Compound & Symmetry & System & Functional & Remark & Shortest Al–O bond length, q = +3 [Å] \\
\hline
cubic In2O3 & - & point defect Al_i & DD-RSH-CAM & - & 1.71 \\
tetragonal BaTiO3 & P4mm & interstitial Al & HSE & the perfect host is probably unstable at 0 K & 1.78 \\